First-principles data

Formula, Space group, Theory, Atomisation energy per atom including spin-orbit effects [eV atom⁻¹]
Li3Pt3O8, R-3m, r²SCAN, 4.26
C26H22Cl2IrN6, P-1, r2SCAN+rVV10, 5.10